First-principles data

[MACE-MPA-0+D3(BJ) (machine-learned potential)] In2Ti6Se (Fm-3m, #225): atomic volume = 18 Å3/atom
[PBEsol] PtMn3N (P-4m2, #115), neutral O in an interstitial position (O_i), 40-atom cell, from the pure elements: formation enthalpy = 0.4 eV
[PBEsol] gamma-FeSi2, (110) facet, 7.6 Å film: density of states within about 0.2 eV of the Fermi energy = 0.706 states/eV per atom
[mBEEF] CuSiO3 (Pmma) (remark: not the ground state): calculated electronic gap between occupied and empty levels = 1.508 eV
[PET-MAD-S 1.6 (machine-learned potential)] Ga3Cs2 (I4/mmm, #139): bulk elastic modulus = 23 GPa
[HSE06] Zn3Au2Sc2 (C2/m, #12), neutral Sc antisite on the Zn site (ScZn) (6-fold site), 28-atom cell, from the pure elements (remark: doubtful: it includes the strain energy of another functional's geometry): formation enthalpy = 0.1 eV
[PBEsol] V5Si3 (I4/mcm, #140), (101) facet, 10.4 Å film: work function φ = 4.3 eV
[PBEsol] HfSbTe (Immm, #71): softest optical mode frequency at q = 0 (negative if unstable) = 80.15 cm⁻¹